formula, case, functional, remark, result
the gas-phase ligand exchange Co(CH2CHCH2)(CO)3 + AlCl3 → CoCl(CO)3 + Al(CH2CHCH2)Cl2, -, PBE0-D3(BJ)//ωB97X-D3(BJ) (ωB97X-V for some structures), not checked against measurements, singlet TS enthalpy at 298 K with respect to the isolated reactants (step 1 of 2) -7.7 kJ mol⁻¹
reduced-density amorphous InGaZnO₄ (ρ = 4.75 g cm⁻³), "Zn atom (bonded to 4 O; 3.86 Å from the defect) at an O vacancy (charge 0; the missing O was bonded to 1 In and 1 Ga; nearest metals In at 1.6 Å, Ga at 1.6 Å, In at 3.2 Å, Zn at 3.6 Å and Ga at 3.8 Å)", HSE06 on r2SCAN geometries, such values missed their lab check; a learned potential made the glass, ⁶⁷Zn quadrupolar coupling constant C_Q 22.8 MHz
pristine cobalt (0001) substrate, "surface Co atom (bonded to 9 Co, and to N and 3 Si of the adsorbate; level with the adsorbate-free surface's top heavy atom) beside reacted trisilylamine (split into H8NSi3 (on Co) and H (on Co)), coverage 1.19 per nm²", RPBE ΔSCF on r2SCAN+rVV10 geometries, "its lab check passed, but had no case like this; its calibration, in a metal, may not carry over; other products may be lower; about the mean of a spin-split line", Fermi-referenced Co 2p3/2 XPS binding energy calibrated to a single measured peak 778.28 eV
a parallel bilayer of WSi2N4 sliding from AbBcBbA BcCaCcB to AbBcBbA CaAbAaC stacking, "sites lettered from the bottom, anions in capitals", rev-vdW-DF2, not checked against measurements, in-plane lattice parameter a constrained to the monolayer value 2.909 angstrom; change in the electrostatic potential offset (upper vacuum plateau minus lower) -278.4 mV; out-of-plane 2D switchable polarisation (magnitude of ΔPz/2) 1.232 pC/m; 2D stiffness coefficient C11 of a single layer 558.6 N/m; 2D stiffness coefficient C12 of a single layer 156.1 N/m